When cubic perovskite LaAlO$_{3}$ is calculated with WC (remark: doubtful), the directionally averaged hole effective mass (harmonic mean) is 0.906 m_e.
We ran PBE+D3 on SiSe2 in Ibam (-3.6% uniaxial strain along [001]) and found that its directionally averaged hole effective mass (harmonic mean) is 1.442 m_e, its strain energy E$_{s}$ is 9.988 meV per atom and its uniaxial stress (+ tensile, − compressive) is -3.074 GPa.
When tetragonal ScGaAlN$_{3}$ in I4mm is calculated with PBE, the directionally averaged hole effective mass (harmonic mean) is 0.327 m_e.
When trigonal ordered Cd$_{0.5}$Mg$_{0.5}$Te in P3m1 is calculated with optB88-vdW, the directionally averaged hole effective mass (harmonic mean) is 0.275 m_e.
When alpha-CaAlF$_{5}$ in C2/c (+4.5% [001]/[010] shear strain) is calculated with PBE+D3(BJ) (remark: doubtful), the directionally averaged hole effective mass (harmonic mean) is 5.491 m_e.
When RbLiCu2Te2 in P-3m1 is calculated with WC, the directionally averaged hole effective mass (harmonic mean) is 0.245 m_e.
When tetragonal BaAl$_{2}$HfO$_{6}$ in P4/mmm is calculated with PBE, the directionally averaged hole effective mass (harmonic mean) is 2.063 m_e.
When tetragonal WSe$_{3}$ in P4/ncc is calculated with PBE, the directionally averaged hole effective mass (harmonic mean) is 1.109 m_e.
When monoclinic ordered Hf$_{0.75}$Zr$_{0.25}$Se$_{2}$ in C2/m (+2% (100) biaxial strain, out-of-plane dimension fixed) is calculated with PBE, the directionally averaged hole effective mass (harmonic mean) is 0.563 m_e.
When monoclinic ordered PbS$_{0.5}$Te$_{0.5}$ in Pm is calculated with r2SCAN, the directionally averaged hole effective mass (harmonic mean) is 0.177 m_e.
When rhombohedral KO$_{3}$Br in R3m ((0001) in-plane biaxial strain of -3%) is calculated with PBE, the directionally averaged hole effective mass (harmonic mean) is 1.543 m_e, the strain energy E$_{s}$ is 4.908 meV per atom and the mean biaxial stress (tension positive) is -1.326 GPa.
When Zn3SeTe2 in P3m1 (+1% biaxial strain in the (0001) plane) is calculated with r2SCAN, the directionally averaged hole effective mass (harmonic mean) is 0.299 m_e, the strain energy E$_{s}$ is 1.675 meV per atom and the mean biaxial stress (tension positive) is 1.070 GPa.
When orthorhombic Ti$_{2}$N$_{2}$S in Cmc2$_{1}$ is calculated with PBEsol (remark: doubtful), the directionally averaged hole effective mass (harmonic mean) is 1.516 m_e.
When monoclinic ordered Ge$_{1.5}$Si$_{1.5}$N$_{4}$ in C2 ((100) in-plane biaxial strain of -1%) is calculated with PBE (remark: doubtful), the directionally averaged hole effective mass (harmonic mean) is 1.366 m_e.
We ran SCAN on trigonal PbZnS$_{2}$ in P3m1 and found that its directionally averaged hole effective mass (harmonic mean) is 0.607 m_e.
When K2PbGeO4 in C2 is calculated with PBEsol (remark: doubtful), the directionally averaged hole effective mass (harmonic mean) is 3.980 m_e.